* α-cristobalite SiO₂(101) with 4.9 Q³ silanols/nm², O atom (in C2H8AlHfO3; bonded to H and Hf; accepting an H bond from O) of the adsorbed product of the step Hf-O-H* + AlMe3 → Hf-O-AlMe2* + CH4 (earlier: HfCl4 binds at O-H and loses Cl as HCl, then H2O replaces the grafted group's Cl with OH, releasing HCl (three times)), surface coverage 0.61 nm⁻²: r2SCAN on r2SCAN+rVV10 geometries (remark: the product may have lower forms) ground-state Bader charge of O -1.30 e, final-state Bader charge of O, including the core-hole charge -0.78 e, gain in QTAIM electron population of the adsorbate due to the core hole (exaggerates the charge transfer) 0.16